We ran r2SCAN on B solute at the bcc W Σ7 (321)[-111] STGB (with 1.06 solute atoms per square nanometre) (remark: this method missed its lab check) and found that its segregation energy from its most stable site in bulk W (negative if bound) (most stable site) is -3.54 eV.